Q: What does r²SCAN+rVV10 give for tetragonal (P42/nmc) ZrO2 with Al on 12.5% of the cation sites and compensating vacancies on 3.12% of the O sites, with the dopants filling adjacent cation planes in turn, normal to the polar phase's a axis (stress-free, Zr28Al4O62 cell) (remark: not checked against measurements)?
A: The direction-averaged optical permittivity is 4.81.

Task: estimate the r²SCAN ΔSCF on r²SCAN+rVV10 geometries result for an N atom (in C8H25N4Sn; bonded to H, 2 C and Sn) of reacted Sn(NMe2)4 (turned into C8H25N4Sn (with H from the slab, on O)) on amorphous SiO2 bearing 4.1 OH groups per square nanometer (surface coverage 0.69 nm⁻²) (remark: not checked against measurements; one small patch, and a learned potential made the glass; the surface is metastable, as it has a lower form; other products may be lower).
Answer: N 1s core-level shift (CLS) referenced to N with 2 C and one Sn as bonded neighbors in the isolated Sn(NMe2)4 molecule 2.45 eV, initial-state contribution to the N 1s core-level shift relative to N bonded to 2 C and Sn in gas-phase Sn(NMe2)4 2.67 eV and final-state (screening) part of the N 1s shift (relative to N bonded to 2 C and Sn in gaseous Sn(NMe2)4) -0.22 eV

Q: What does r²SCAN+rVV10 give for an isolated Pd atom on suspended defect-free single-layer 2H-WSe2, strained 6% biaxially in tension (at the site where it adsorbs) (remark: this method missed its lab check)?
A: The vertical distance from the sheet midplane is 2.75 Å.

Q: What does rev-vdW-DF2 give for the reaction Mo(N(CH3)2)3N* → Mo(N(CH3)2)2N* + N(CH3)2* on Mo/N-terminated β-Mo2N(001)?
A: The length of the breaking Mo-N bond in the transition state is 3.27 Å, the imaginary frequency of the transition state (magnitude, rigid slab) is 116 cm^-1, the Bader charge on the adsorbate in the transition state (net) is -0.97 e and the zero-point energy correction to the forward activation energy is -0.03 eV.

Task: estimate the PBEsol result for single-layer NbOBr2 with the NbOI2-type structure (biaxial strain: -2%, starting geometry for relaxation: polar) (remark: the same calculation in r2SCAN+rVV10 missed its lab check; it has no polar well).
Answer: polar displacement of the metals along the metal-oxygen chain axis 0.000 Å

Q: What does PBE0-D3(BJ)//ωB97X-D3(BJ) give for the gas-phase DI process e⁻ + Pt(OAc)2 → 2e⁻ + Pt(OAc)⁺ + OAc (remark: not checked against measurements)?
A: The thermodynamic threshold (T = 0 K) is 12.67 eV.

Q: What does r²SCAN-D4//ωB97X-D3(BJ) give for gaseous Ru(allyl)I(CO)2 (name: (allyl)dicarbonyliodoruthenium) (remark: not checked against measurements)?
A: The vertical IP is 7.87 eV, the adiabatic IP is 7.81 eV and the AEA is 2.11 eV.

Task: estimate the r²SCAN+rVV10 on rescaled r²SCAN geometries result for H at a vacancy trap site in Pt in Fm-3m, #225 (remark: not checked against measurements; run without spin, though r2SCAN would give the crystal moments).
Answer: log₁₀ cv for 50% H trapping at 100 °C (cv in vacancies per host atom) -8.2, log₁₀ cv for 50% H trapping at 400 °C (cv in vacancies per host atom) -4.5 and log₁₀ cv for 50% H trapping at 800 °C (cv in vacancies per host atom) -2.8

Q: What does HSE06 + a hydrogenic model with r²SCAN's band mass give for Ge on Ga's site in wurtzite GaN in P63mc (remark: the host's gap may be too narrow; this method missed its lab check)?
A: The (+/0) CTL above the VBM is 3.19 eV and the (+/0) CTL below the CBM is 0.03 eV.
In experiments on GaN (P63mc), the defect level below the conduction band is 30 meV (for Ge, donor, Ga site, optical studies).

Task: estimate the r²SCAN+rVV10 result for a surface Al atom (bonded to 3 O, and to C of the adsorbate; 0.2 Å above the adsorbate-free surface's top heavy atom) beside intact adsorbed CO on bare α-Al2O3(0001) (coverage 0.73 per nm²).
Answer: d_Al-O 1.70 Å and Al–C bond length to the adsorbate 2.15 Å

Q: What does LAK with a full core hole on r²SCAN geometries give for an O atom (neighbours Ga at 1.82 Å (which has 5 O), Zn at 1.91 Å (4 O), Zn at 2.07 Å (5 O)) in a-InGaZnO (In:Ga:Zn = 1:3:2) (pristine, quenched model 4, 1 eV broadening, energies calibrated against the measured ZnO peak) (remark: not checked against measurements; a learned potential made the glass)?
A: The O K-edge absorption cross section at the 1st of 4 peaks is 1.05 Mb, the cross section at the 2nd of 4 maxima in the O K-edge NEXAFS is 0.85 Mb, the σ_peak (O K-edge XAS, peak 3 of 4) is 0.79 Mb and the O K-edge NEXAFS peak height (absolute cross section, 4th of 4 peaks) is 0.38 Mb.

Q: What does CCSD(T)//ωB97X-D3(BJ) give for the reaction In(OH)3(g) + e⁻ → In(OH)2(g) + OH⁺(g) + 2e⁻ (remark: not checked against measurements)?
A: The thermodynamic threshold (T = 0 K) is 16.54 eV.